Crystal  Space group  Theory  Remark  Highest zone-center phonon frequency [cm-1]
rhombohedral Ga$_{3}$In$_{2}$N$_{5}$  R3m  PET-OMat-S+D3(BJ) (machine-learned potential)  without LO-TO splitting  694